* Cs2CdHgCl6 [Fm-3m]: GGA-PBEsol (remark: doubtful: the cell and its end members may not have kept one structure) mixing enthalpy with respect to Pm-3m CsCdCl3 and Pm-3m CsHgCl3 4.178 meV per atom